ZnIn4As4S (#160), lattice fixed to that of ZnIn4P4S
functional: HSE06 hybrid DFT
computed band gap: 0.81 eV